{"formula": "ordered Mg0.25Cd0.5Zn0.25S", "sg": "P-42m, tetragonal", "case": "fixed MgCd2ZnSe4 cell", "xc": "PET-MAD-S 1.6 (machine-learned potential)", "compression modulus [GPa]": 32}
{"formula": "Fe2InSi", "sg": "P4/mmm, tetragonal", "xc": "PBEsol", "density of states within about 0.2 eV of the Fermi energy [states/eV per atom]": 0.997, "Fermi velocity averaged over the Fermi surface [10⁵ m/s]": 2.423, "spin polarisation near the Fermi level [%]": -49.50, "Voigt–Reuss–Hill shear modulus [GPa]": 81.35, "polycrystalline Young's modulus (Hill) [GPa]": 207.2, "elastic stiffness constant C33 [GPa]": 172.8}
{"formula": "Sb4SSe5", "sg": "C2/m", "case": "-3.6% biaxial strain in the (001) plane", "xc": "PBEsol", "average volume per atom [Å3/atom]": 27}
{"formula": "Ca2NiN2", "sg": "C2/m, monoclinic", "xc": "PET-OMat-S (machine-learned potential)", "compression modulus [GPa]": 74}